Calculated properties

formula & system & theory & remark & result \\
\hline
Si(001)-2×1 with all other surface sites capped by H & band of the bend of SiH bonded to Cl and two Si (the lower in wavenumber of 2 such; one mode per cell) at the reacting site before the step Cl* + H* → HCl(g) (with one atom from each of two neighbouring top atoms that aren't dimerised (SiH-Cl and GeH-H); each site atom also has an outer H), cell area 2.4 nm² & PBEsol & not checked against measurements; rough, from few k-points & sum of the two in-plane components of the infrared intensity per cell 640 km/mol \\
α-cristobalite SiO2(101) with 4.9 single silanols per nm² & band of the bend of OH bonded to Si (the lower in wavenumber of 2 such; one mode per cell) at the reacting site before the step O-Hf(C5H5)(NMe2)2* → O-HfH(C5H5)(NMe2)* + MeN=CH2 (earlier: HfCp(NMe2)3 binds at O-H and loses NMe2 as HNMe2), 1.6 nm² cell & rev-vdW-DF2 & not checked against measurements & infrared intensity per cell for polarization perpendicular to the surface 1.8 km/mol \\
hydroxylated α-Al2O3(0001), with 15.3 bridging OH per nm² & band of the antisymmetric Si-H stretch of SiH3 bonded to O (2 modes per cell) at the reacting site after the step O-H* + SiH3(NSi2H6) → O-SiH3* + disilazane, 1.4 nm² cell & PBEsol & not checked against measurements; the product may have lower forms; rough, from few k-points & sum of the two in-plane components of the infrared intensity per cell 510 km/mol \\
β-Si3N4(0001) with 6.0 NH2 and 6.0 NH per nm² & band of the symmetric N-H stretch of hydrogen-bonded NH2 bonded to Si (one mode per cell) at the reacting site before the step N-MoCl4* + NH3 → N-MoCl3(NH2)* + HCl (earlier: MoCl5 binds at N-H and loses Cl as HCl; one surface proton had also moved), 1.5 nm² cell & r2SCAN+rVV10 & not checked against measurements & infrared intensity per cell for polarization perpendicular to the surface 12 km/mol \\
AlN(10-10) surface with each top-layer Al capped by one NH2 and each top-layer N by one H & band of the bend of NH bonded to three Al (the higher in wavenumber of 2 such; 2 modes per cell) at the reacting site before the step N-H* + HfCl4 → N-HfCl3* + HCl, cell area 0.9 nm² & rev-vdW-DF2 & not checked against measurements & infrared intensity per cell for polarization perpendicular to the surface 0.1 km/mol \\
OH/4H-SiC(0001) (1 ML, Si on-top sites) & band of the bend of OH bonded to Si (3 modes per cell) at the reacting site before the step O-H* + SiMe3(NMe2) → O-SiMe3* + HNMe2, cell area 1.0 nm² & PBEsol & not checked against measurements; an idealized termination; rough, from few k-points & sum of the two in-plane components of the infrared intensity per cell 480 km/mol \\
dimerized Ge(100)-(2×1) slab with one Ge–OH and one Ge–H bond per dimer (all Ge–OH on the same side of the row) & band of the torsion of OH bonded to Ge (2 modes per cell), cell area 1.3 nm² & PBEsol & not checked against measurements & infrared intensity per cell for polarization perpendicular to the surface 10 km/mol \\
zinc-blende ZnS(110), with one H2S for each top Zn, a third of them split into SH and H & band of the wag of SH2 bonded to Zn (the lower in wavenumber of 2 such; 3 modes per cell), 1.2 nm² cell & rev-vdW-DF2 & not checked against measurements & infrared intensity per cell for polarization perpendicular to the surface 7.6 km/mol \\
HfO2(-111) (monoclinic, hydroxylated, terminal OH 2.3/nm², bridging OH 2.3/nm², H2O 2.3/nm²) & band of the free O-H stretch of hydrogen-bonded OH2 bonded to Hf (3 modes per cell), cell area 1.3 nm² & PBEsol & not checked against measurements; rough, from few k-points & sum of the two in-plane components of the infrared intensity per cell 390 km/mol \\